{"formula": "Ir2Ti6N", "sg": "C2/m", "xc": "r²SCAN", "states at the Fermi level per eV per atom of its element (Ti 3d)": 1.01, "states at the Fermi level per eV per atom of its element (Ir 5d)": 0.22, "states at the Fermi level per eV per atom of its element (N 2p)": 0.055}
{"formula": "TlPd3K2", "sg": "R-3m", "xc": "r²SCAN", "states at the Fermi level per eV per atom of its element (Pd 4d)": 0.15, "states at the Fermi level per eV per atom of its element (Tl 6s)": 0.060, "states at the Fermi level per eV per atom of its element (Tl 6p)": 0.58}
{"formula": "Mn6SmGe6", "sg": "P6/mmm", "xc": "r²SCAN", "states at the Fermi level per eV per atom of its element (Sm 5d)": 0.28, "states at the Fermi level per eV per atom of its element (Mn 3d)": 0.44, "states at the Fermi level per eV per atom of its element (Ge 4s)": 0.010, "states at the Fermi level per eV per atom of its element (Ge 4p)": 0.11}
{"formula": "Al5La4Sr", "sg": "P4/mmm", "xc": "r²SCAN", "states at the Fermi level per eV per atom of its element (Sr 4d)": 0.66, "states at the Fermi level per eV per atom of its element (La 5d)": 0.49, "states at the Fermi level per eV per atom of its element (La 4f)": 0.065, "states at the Fermi level per eV per atom of its element (Al 3p)": 0.28}
{"formula": "Sn2ZnRh2", "sg": "P4/mbm", "xc": "r²SCAN", "states at the Fermi level per eV per atom of its element (Rh 4d)": 0.30, "states at the Fermi level per eV per atom of its element (Zn 3d)": 0.004, "states at the Fermi level per eV per atom of its element (Sn 5s)": 0.033, "states at the Fermi level per eV per atom of its element (Sn 5p)": 0.23}
{"formula": "Hf3InP", "sg": "Cmcm", "xc": "r²SCAN", "states at the Fermi level per eV per atom of its element (Hf 5d)": 0.87, "states at the Fermi level per eV per atom of its element (In 5s)": 0.021, "states at the Fermi level per eV per atom of its element (In 5p)": 0.21, "states at the Fermi level per eV per atom of its element (P 3p)": 0.066}
{"formula": "RhNiNb", "sg": "Amm2", "xc": "r²SCAN", "states at the Fermi level per eV per atom of its element (Nb 4d)": 0.60, "states at the Fermi level per eV per atom of its element (Ni 3d)": 0.41, "states at the Fermi level per eV per atom of its element (Rh 4d)": 0.38}
{"formula": "Mg2Cu4Al3", "sg": "Cmce", "xc": "r²SCAN", "states at the Fermi level per eV per atom of its element (Cu 3d)": 0.090, "states at the Fermi level per eV per atom of its element (Al 3p)": 0.53}
{"formula": "PdCaN", "sg": "P42/mmc", "xc": "r²SCAN", "states at the Fermi level per eV per atom of its element (Ca 3d)": 0.13, "states at the Fermi level per eV per atom of its element (Pd 4d)": 0.50, "states at the Fermi level per eV per atom of its element (N 2p)": 0.52}
{"formula": "MnAg7F12", "sg": "P-1", "xc": "r2SCAN+U", "states at the Fermi level per eV per atom of its element (Ag 4d)": 0.23, "states at the Fermi level per eV per atom of its element (Mn 3d)": 0.022, "states at the Fermi level per eV per atom of its element (F 2p)": 0.067}
{"formula": "V10Si6C", "sg": "P-31m", "xc": "r²SCAN", "states at the Fermi level per eV per atom of its element (V 3d)": 1.10, "states at the Fermi level per eV per atom of its element (Si 3p)": 0.073, "states at the Fermi level per eV per atom of its element (C 2p)": 0.034}
{"formula": "NiFe3P2", "sg": "Pmc21", "xc": "r²SCAN", "states at the Fermi level per eV per atom of its element (Fe 3d)": 0.58, "states at the Fermi level per eV per atom of its element (Ni 3d)": 0.34, "states at the Fermi level per eV per atom of its element (P 3p)": 0.058}